P-substituted Si dangling bond back-bonded to two C and one N near the interface between nitrided SiO2 and 4H-SiC(11-20), 0.7 Å on the 4H-SiC side of interface 1 | HISS (remark: one site in one model; not checked against measurements) | passivation reaction energy (negative if exothermic) exchanging atoms with black P and Si (Fermi level at mid-gap of 4H-SiC) 0.02 eV